Relaxed structures from a DFT study of the aqueous oxidation of the Si-H bond of Si-H at a corner of a ten-atom cage cut from silicon and capped with H, as on a (111) face (a cluster model of silicon) by H2SO5; 3 further explicit waters, its parts already together, one-step oxidation

They can include metastable forms and fragments. Learned potentials proposed many of the starting structures.

The reactants' complex (24 H, 8 O, 1 S and 10 Si atoms, singlet), relaxed in B3LYP-D4 in a continuum of water:
43
pbc="F F F"
Si -4.428 -1.517 -0.818
Si -2.44 -1.002 -1.954
Si -1.949 1.277 -1.681
Si -1.767 1.792 0.602
Si -3.757 1.23 1.714
Si -4.168 -1.068 1.472
Si -2.361 -2.292 2.345
Si -0.381 -1.742 1.202
H 0.751 -2.532 1.769
Si -0.742 -2.338 -1.039
Si -0.022 0.55 1.561
O 3.695 -1.439 0.21
O 2.676 -0.801 -0.579
S 3.169 -0.606 -2.15
O 2.048 0.188 -2.624
O 4.436 0.128 -2.077
O 3.304 -1.922 -2.726
O 4.341 2.246 -0.534
O 2.018 2.819 -1.403
O 4.212 0.843 1.652
H -5.558 -0.707 -1.356
H -4.76 -2.955 -1.023
H -2.597 -1.311 -3.405
H -3.037 2.094 -2.29
H -0.681 1.618 -2.379
H -1.492 3.249 0.767
H -4.898 2.006 1.153
H -3.633 1.581 3.157
H -5.419 -1.433 2.2
H -2.221 -1.991 3.797
H -2.641 -3.75 2.209
H -1.202 -3.756 -1.058
H 0.493 -2.257 -1.855
H 1.287 1.008 1.03
H -0.017 0.787 3.033
H 3.981 -0.68 0.784
H 4.505 1.48 -1.171
H 4.286 1.804 0.379
H 3.393 2.579 -0.792
H 1.814 1.974 -1.857
H 1.336 2.917 -0.72
H 3.44 1.032 2.213
H 4.983 0.892 2.242

The products' complex (24 H, 8 O, 1 S and 10 Si atoms, singlet), relaxed in B3LYP-D4 in a continuum of water:
43
pbc="F F F"
Si 2.527 -2.972 -2.287
Si 2.4 -0.85 -3.283
Si 4.024 0.565 -2.349
Si 3.679 0.752 -0.034
Si 3.85 -1.375 0.941
Si 2.211 -2.787 0.031
Si 0.094 -1.862 0.454
Si -0.045 0.243 -0.572
H -3.057 -0.473 0.033
Si 0.28 0.081 -2.889
Si 1.554 1.658 0.408
O -3.74 -1.039 0.446
O -1.657 0.783 -0.269
S -2.128 2.324 -0.172
O -3.582 2.233 -0.205
O -1.544 2.993 -1.319
O -1.605 2.796 1.109
O -5.032 2.134 2.145
O -1.498 1.005 3.219
O -3.81 -0.016 2.808
H 3.86 -3.576 -2.561
H 1.486 -3.865 -2.868
H 2.617 -0.97 -4.753
H 3.943 1.909 -2.985
H 5.383 0.013 -2.606
H 4.712 1.655 0.553
H 5.201 -1.943 0.68
H 3.666 -1.276 2.416
H 2.282 -4.135 0.666
H -0.982 -2.747 -0.072
H -0.117 -1.687 1.918
H 0.19 1.425 -3.519
H -0.786 -0.783 -3.466
H 1.469 3.031 -0.152
H 1.343 1.721 1.879
H -1.448 1.665 2.49
H -3.417 -1.949 0.352
H -5.975 2.027 1.946
H -4.589 2.257 1.273
H -4.369 0.826 2.614
H -0.76 0.393 3.067
H -2.858 0.329 3.001
H -3.77 -0.511 1.913
